the aqueous cleavage of the Zr-N bond of ZrF3-NHZr(OH)3 (a cluster model of the oxidised surface of a nitride of Zr) by HF2⁻, 3 further explicit waters, etchant at 1 mol/L, a path on which the metal first binds the new group by LC-ωPBE-D3(BJ)/SMD//B3LYP-D4 (remark: this method missed its lab check; includes the metal's uptake of water; the metal may hold too few waters; forms with a further bridge, which can be much lower, were left out) → Gibbs free energy of the product complex relative to the separated reactants at 25 °C -304.3 kJ mol⁻¹
gaseous CF3CHFCHF2⁺, doublet, cation of: 1,1,1,2,3,3-hexafluoropropane by ωB97X-D3(BJ) → energy of zero-point vibrations 1.525 eV
Cl-transfer step from adsorbed AlHCl₂ to the Ir(111) surface, AlHCl₂* → AlHCl* + Cl* by RPBE//rev-vdW-DF2 → saddle-point energy with respect to the gaseous reactant -1.77 eV
amorphous indium gallium zinc oxide with an atomic ratio of In:Ga:Zn = 2:2:1, Zn atom (bonded to 4 O at 1.92 to 2.13 Å), defect-free, quenched sample 8 by r²SCAN (remark: such values missed their lab check; a learned potential made the glass) → ⁶⁷Zn quadrupolar coupling constant C_Q 29.1 MHz, quadrupolar asymmetry 0.47
amorphous InGaZnO₄ with a low mass density of 5.24 g cm⁻³, O atom (bonded to 1 In, 1 Ga and 1 Zn; 2.57 Å from the defect) at interstitial H (charge -1; as a hydroxyl; nearest metals Zn at 2.5 Å, In at 2.7 Å, In at 2.7 Å, Zn at 3.1 Å and In at 3.3 Å) by HSE06 on r2SCAN geometries (remark: such values missed their lab check; a learned potential made the glass; it may ionize in a larger cell; metals trap two of the electrons, and in HSE06 such forms are almost never as stable as charge +1; includes a lasting rearrangement of the glass) → C_Q(¹⁷O) 4.24 MHz
Si2ON2 (Cmc21), Ni on Si's site, with the pure elements as reservoirs by rev-vdW-DF2 with HSE06 band edges (remark: not checked against measurements) → defect formation energy E^f for a mid-gap Fermi level 5.68 eV, defect charge state q (E_F at midgap) -1 e
amorphous indium gallium zinc oxide with an atomic ratio of In:Ga:Zn = 4:1:1, Zn atom (with a share of the trapped electrons; neighbours O at 1.88 and 1.94 Å; nearest metal In at 2.60 Å; 4.47 Å from the defect) at interstitial H (charge -1; as a hydroxyl; nearest metals Zn at 2.5 Å, In at 2.8 Å, In at 2.8 Å, Ga at 3.0 Å and Ga at 3.1 Å) by LAK on r2SCAN geometries (remark: such values missed their lab check; a learned potential made the glass; it may ionize in a larger cell; metals trap two of the electrons, and in HSE06 such forms are almost never as stable as charge +1) → ⁶⁷Zn quadrupolar coupling constant C_Q 48.4 MHz, quadrupolar asymmetry 0.38
a single Co adatom on Mo(110) under 1.5% of biaxial compression by GGA-PBEsol (remark: the same calculation in r2SCAN+rVV10 missed its lab check on metal adatoms; functionals disagree on its spin) → energy change on adsorbing an isolated atom on the surface (negative if bound) -5.233 eV
zirconium diboride (P6/mmm), AlB2-type structure, in shear on (11-22) along [-1-123], other stresses relaxed by r²SCAN → strain perpendicular to the slip plane at a shear strain of 1.4% 0.1 %, strain perpendicular to the slip plane at a shear strain of 3.5% 0.2 %, strain perpendicular to the slip plane at a shear strain of 7% 0.5 %, strain perpendicular to the slip plane at a shear strain of 10.5% 0.9 %, strain perpendicular to the slip plane at a shear strain of 14% 1.5 %, strain perpendicular to the slip plane at a shear strain of 17.5% 2.2 %
amorphous HfO₂ surface with an OH density of 6.7 nm⁻², reaction [C2H5S]* + Hf(NMe2)4 → NMe2* + [C2H5S]Hf(NMe2)3 (Hf(NMe2)4 = tetrakis(dimethylamido)hafnium) at a full inhibitor layer of ethanethiol (bound by EtSH + OH* → C2H5S* + H2O; 3.3 per nm²), 1.19 nm² cell by r2SCAN+rVV10 (remark: not checked against measurements; in the adsorbed product the ligand only bridges to the surface; one patch of a glass that a learned potential made) → reaction energy with the products still adsorbed, referenced to the separated reactants -0.70 eV
reaction Hf(N(CH3)2)(NH2)* → Hf(HN(CH3)2)(NH)* on Hf/N-terminated HfN(100) by harmonic transition-state theory on optB88-vdW//rev-vdW-DF2 (remark: the same calculation in rev-vdW-DF2 missed its lab check on barriers; the program warned about an electronic state) → log10 of the forward rate constant in s⁻¹ at 200 °C -7.8, log10 of the forward rate constant in s⁻¹ at 300 °C -3.9, log10 of the forward rate constant in s⁻¹ at 400 °C -1.3, log10 of the reverse rate coefficient in s⁻¹ at 300 °C 5.3
reaction H2* → 2 H* on Ru(0001) precovered with 2.5 chd per nm², 1.59 nm² cell, chd: 1,3-cyclohexadiene by r2SCAN+rVV10//rev-vdW-DF2 (remark: the same calculation in rev-vdW-DF2 missed its lab check on clean surfaces' barriers; an adsorbed state may be short-lived) → activation energy (E_a) relative to the adsorbed reactant state 0.00 eV